| compound | case | theory | remark | result |
|---|---|---|---|---|
| amorphous In-Ga-Zn oxide (In:Ga:Zn = 2:2:1) | O atom (bonded to 4 In; 3.25 Å from the defect) at interstitial H (charge -1; as a hydroxyl; nearest metals Ga at 2.3 Å, In at 2.7 Å, Ga at 2.9 Å, In at 2.9 Å and Ga at 2.9 Å) | DFT (r2SCAN) | such values missed their lab check; a learned potential made the glass; metals trap two of the electrons, and in HSE06 such forms are almost never as stable as charge +1 | quadrupole coupling C_Q of ¹⁷O 3.44 MHz; field-gradient asymmetry η 0.15 |
| amorphous In-Ga oxide (In:Ga = 2:1) | O atom (bonded to 3 In and 1 Ga; 3.59 Å from the defect) at interstitial H (charge +1; as a hydroxyl; nearest metals Ga at 2.5 Å, Ga at 2.6 Å, In at 2.7 Å, In at 2.8 Å and In at 2.9 Å) | HSE06 on r²SCAN geometries | such values missed their lab check; a learned potential made the glass | quadrupole coupling C_Q of ¹⁷O 1.78 MHz |
| amorphous ternary oxide containing gallium and zinc in a mole ratio of 5 to 1 | O atom (neighbours Ga at 1.81 Å (which has 4 O), Ga at 1.86 Å (5 O), Ga at 2.29 Å (4 O); 2.44 Å from the defect) at interstitial H (charge -1; as H on metal; nearest metals Zn at 1.7 Å, Ga at 1.7 Å, Zn at 3.1 Å, Ga at 3.2 Å and Zn at 3.2 Å) | DFT (r2SCAN) | such values missed their lab check; a learned potential made the glass; usually not the lowest form at this charge; includes a lasting rearrangement of the glass | quadrupole coupling C_Q of ¹⁷O 5.20 MHz; field-gradient asymmetry η 0.75 |
| non-crystalline In–Ga–Zn oxide with [In]:[Ga]:[Zn] = 1:1:4 | O atom (of a hydroxyl; neighbours Zn at 2.02 Å (which has 4 O), Zn at 2.27 Å (5 O), In at 2.30 Å (6 O); H at 0.972 Å; 0.97 Å from the defect) at interstitial H (charge -1; as a hydroxyl; nearest metals Zn at 2.5 Å, In at 2.5 Å, Zn at 2.6 Å, Zn at 2.6 Å and In at 2.7 Å) | DFT (r2SCAN) | such values missed their lab check; a learned potential made the glass; it may ionize in a larger cell; metals trap two of the electrons, and in HSE06 such forms are almost never as stable as charge +1; includes a lasting rearrangement of the glass | quadrupole coupling C_Q of ¹⁷O -5.82 MHz; field-gradient asymmetry η 0.45 |
| non-crystalline In–Ga–Zn oxide with [In]:[Ga]:[Zn] = 10:1:1 | O atom (bonded to 2 In and 1 Ga at 1.83 to 2.14 Å), defect-free, quenched sample 4 | DFT (r2SCAN) | such values missed their lab check; a learned potential made the glass | quadrupole coupling C_Q of ¹⁷O 5.30 MHz; field-gradient asymmetry η 0.72 |
| non-crystalline In–Ga–Zn oxide with [In]:[Ga]:[Zn] = 3:1:2 | O atom (bonded to 1 In and 2 Ga; 2.73 Å from the defect) at interstitial H (charge -1; as H on metal; nearest metals In at 1.7 Å, Ga at 1.9 Å, Zn at 2.9 Å, Ga at 3.0 Å and Ga at 3.2 Å) | DFT (r2SCAN) | such values missed their lab check; a learned potential made the glass; usually not the lowest form at this charge | quadrupole coupling C_Q of ¹⁷O 6.34 MHz; field-gradient asymmetry η 0.39 |
| non-crystalline In–Ga–Zn oxide with [In]:[Ga]:[Zn] = 4:1:1 | O atom (bonded to 2 In and 1 Ga; to 3 In and 1 Ga without the defect; 3.72 Å from the defect) at interstitial H (charge -1; as a hydroxyl; nearest metals Ga at 2.4 Å, In at 2.6 Å, In at 2.7 Å, In at 2.8 Å and In at 3.2 Å) | DFT (r2SCAN) | such values missed their lab check; a learned potential made the glass; metals trap two of the electrons, and in HSE06 such forms are almost never as stable as charge +1; includes a lasting rearrangement of the glass | quadrupole coupling C_Q of ¹⁷O 4.84 MHz; field-gradient asymmetry η 0.64 |
| amorphous In$_{2}$O$_{3}$ | O atom (bonded to 4 In at 2.06 to 2.40 Å), defect-free, quenched sample 2 | DFT (r2SCAN) | such values missed their lab check; a learned potential made the glass | quadrupole coupling C_Q of ¹⁷O -2.25 MHz; field-gradient asymmetry η 0.52 |
| amorphous InGaZnO4 of low density (5.24 g/cm³) | O atom (bonded to 2 In and 1 Ga; 3.86 Å from the defect) at an O vacancy (charge +2; the missing O was bonded to 1 In and 3 Zn; nearest metals In at 2.2 Å, Zn at 2.3 Å, Zn at 2.4 Å, Zn at 2.5 Å and Ga at 3.6 Å) | LAK on r²SCAN geometries | such values missed their lab check; a learned potential made the glass; includes a lasting rearrangement of the glass | quadrupole coupling C_Q of ¹⁷O 4.95 MHz |
| amorphous In-Ga-Zn oxide (In:Ga:Zn = 1:3:6) | O atom (bonded to 4 Zn; 2.73 Å from the defect) at interstitial H (charge -1; as H on metal; nearest metals Zn at 1.6 Å, Zn at 1.7 Å, Zn at 2.7 Å, Zn at 3.0 Å and Zn at 3.0 Å) | LAK on r²SCAN geometries | such values missed their lab check; a learned potential made the glass; usually not the lowest form at this charge | quadrupole coupling C_Q of ¹⁷O 2.15 MHz |
| non-crystalline In–Ga–Zn oxide with [In]:[Ga]:[Zn] = 3:2:1 | O atom (neighbours Ga at 1.82 Å (which has 4 O), Ga at 1.93 Å (4 O), In at 2.08 Å (5 O); 2.7 Å from the defect) at an O vacancy (charge +2; the missing O was bonded to 2 In and 1 Ga; nearest metals In at 2.0 Å, In at 2.4 Å, Ga at 2.6 Å, Ga at 3.0 Å and Ga at 3.4 Å) | LAK on r²SCAN geometries | such values missed their lab check; a learned potential made the glass | quadrupole coupling C_Q of ¹⁷O 4.99 MHz; field-gradient asymmetry η 0.29 |
| non-crystalline In–Ga–Zn oxide with [In]:[Ga]:[Zn] = 1:3:2 | O atom (bonded to 1 Ga and 3 Zn; 3.16 Å from the defect) at an O vacancy (charge +2; the missing O was bonded to 1 In, 1 Ga and 1 Zn; nearest metals Zn at 2.4 Å, In at 2.5 Å, Ga at 2.8 Å, Zn at 3.1 Å and Zn at 3.3 Å) | DFT (r2SCAN) | such values missed their lab check; a learned potential made the glass | quadrupole coupling C_Q of ¹⁷O 2.76 MHz; field-gradient asymmetry η 0.55 |